Simulation summary

## amorphous SiO2 with 4.1 OH per nm², inhibitor layer of isopropanol (bound by iPrOH → C3H7O* + H*, opening a bond of the surface), 1.45 nm² cell
optB88-vdW//r²SCAN+rVV10 results
remark: r2SCAN+rVV10 missed its lab check on layers' densities and losses; one more molecule would fit; one patch of a glass that a learned potential made; sensitive to the site; the slab has a lower form; this layer may not form
areal density at saturation (limit: no sites left, or further molecules bound more than 0.7 eV less strongly than the first): 1.4 molecules per nm²